La<sub>2</sub>O<sub>3</sub> in P-3m1 (A-type structure, in shear on (0001) along [-12-10], other stresses relaxed) was studied in DFT (r2SCAN) (remark: the indices depend on the axes' setting, which may be turned 180° about c from the usual one), where its deformation energy (21% strain in shear) equals 70.2 meV/atom.